First-principles data

strontium platinum indium arsenide (Sr$_2$PtIn$_2$As$_3$) (P$\bar{6}$m2) was studied in r2SCAN+rVV10, where its density equals 6.49 g/cm³, its cohesive energy equals 3.97 eV/atom and its states at Fermi level equals 0.32 per eV per atom.
Within AMSET without the carriers' screening of phonons (r2SCAN's bands fitted to HSE06's, with spin-orbit coupling), magnesium arsenide (MgAs$_4$) (P4$_1$2$_1$2) (temperature: 300, bands: hse06, carriers: holes, doping: 19) is found to have a mobility of holes at 300 K by AMSET of 30 cm²/(V s), a mobility of holes at 300 K by AMSET along the second-best axis of 26 cm²/(V s), a share of polar phonons in the pure crystal's scattering of holes at 300 K of 97 %, a rate at which polar phonons scatter holes in the pure crystal at 300 K of 41.4 per ps, a mobility with 10¹⁹ holes per cm³ at 300 K by AMSET of 20 cm²/(V s) and a conductivity with 10¹⁹ holes per cm³ at 300 K by AMSET of 31 S/cm.
Within r2SCAN with the gap of HSE06, with independent particles, magnesium palladium chloride (MgPdCl$_4$) (P$\bar{1}$) is found to have a film's extinction coefficient k at 193 nm of 0.78 and a film's refractive index n at 193 nm of 1.86.
A (0 1 0)-oriented surface of CsRb$_3$Hf$_4$Ge$_3$O$_{16}$ (P1) was studied in r²SCAN, where its surface energy equals 0.60 J/m².
magnesium zinc sulfide (MgZn$_3$S$_4$) (P$\bar{4}$3m) was studied in r2SCAN+rVV10, where its density equals 3.60 g/cm³, its energy above competing phases equals 27 meV/atom and its cohesive energy equals 3.52 eV/atom.
Within Boltzmann equation in r2SCAN, Ba2MgO3 (C2/c) is found to have a share of the lattice thermal conductivity that is tunnelling between modes at 300 K by the Boltzmann equation in r2SCAN of 22.32 %, a ratio of the best direction's lattice thermal conductivity to the worst's at 300 K by the Boltzmann equation in r2SCAN of 1.23, a lattice thermal conductivity in its worst direction at 300 K by the Boltzmann equation in r2SCAN of 1.79 W/(m K), a mean width of the phonons, as a share of their frequency, at 300 K by the Boltzmann equation in r2SCAN of 3.77 % and a mean lattice thermal conductivity in r2SCAN at 300 K of 2.06 W/(m K).
K2NaInBi2 (Ibam) was studied in r2SCAN+rVV10 (remark: without spin-orbit coupling), where its calculated band gap equals 0.53 eV.
Within r²SCAN, NaLu$_3$Si$_2$O$_9$ (P2$_1$/c) is found to have a shear modulus of 70 GPa and a Young's modulus of 177 GPa.
cesium nickel oxide (Cs$_5$NiO$_4$) (Pbca) was studied in r2SCAN+U, where its shear modulus equals 6 GPa and its Young's modulus equals 16 GPa.
gadolinium lutetium oxide (GdLuO$_3$) (R3c) was studied in r²SCAN, where its shear modulus equals 68 GPa and its Young's modulus equals 176 GPa.
AlSbSiO$_5$ (C2/c) was studied in the Bethe-Salpeter equation (on r2SCAN's bands), where its binding energy of the lowest singlet exciton by the Bethe-Salpeter equation equals 0.506 eV, its separation of the lowest singlet from the first that isn't dark equals 225 meV and its height of the lowest singlet exciton above the lowest triplet equals 454.0 meV.
Within Boltzmann equation in r2SCAN, GaIrTeO$_6$ (P4$_2$nm) (temperature: 300) is found to have a mean width of the phonons, as a share of their frequency, at 300 K by the Boltzmann equation in r2SCAN of 0.90 % and a share of the lattice thermal conductivity that is tunnelling between modes at 300 K by the Boltzmann equation in r2SCAN of 1.51 %.
In2S (P-3m1) was studied in GGA-PBEsol, where its energy of formation equals -0.28 eV per atom.
cristobalite-type boron phosphate was studied in r²SCAN, where its energy of formation equals -2.45 eV per atom.
As measured, MnScO3 (P63cm) has a density of 4350 kg/m³. h-MnScO$_3$ was studied in r2SCAN+U, where its density equals 4.47 g/cm³ and its energy above competing phases equals -17 meV/atom.
Within r²SCAN, CsCo2As2 (I4/mmm) is found to have a volume of 21.5 Å³ per atom.
Within HSE06, on the structure from r2SCAN+U, Fe2VO5 (C2/c) is found to have an electronic permittivity of 6.28.
Within r2SCAN0, of the electrons alone, at long wavelengths, rubidium rhenium oxide (Rb$_3$ReO$_5$) (P2$_1$) is found to have a birefringence of 0.080 and a refractive index of 1.569.
Ba2LaAuO6 (R-3) was studied in r²SCAN, where its net moment equals 0.00 μB per atom.
Within r2SCAN+U+rVV10, manganese zirconium chloride (MnZr$_2$Cl$_6$) (P$\bar{3}$m1) is found to have a density of 3.83 g/cm³ and an energy above competing phases of 23 meV/atom.
Within r2SCAN+U, beryllium cobalt aluminum oxide (BeCoAlO$_4$) (P4$_1$22) is found to have a volume of 8.1 Å³ per atom.
Within r²SCAN, RbNbO2F2 (Ama2) is found to have a volume of 17.2 Å³ per atom.
NaAl(CN$_2$)$_2$ (C2/m) was studied in B3LYP, of the electrons alone, at long wavelengths, where its birefringence equals 0.540 and its refractive index equals 1.747.
A (0 1 0)-oriented surface of ruthenium aluminum silicide (Ru$_2$Al$_4$Si) (Pnma) was studied in r²SCAN, where its surface energy equals 1.60 J/m².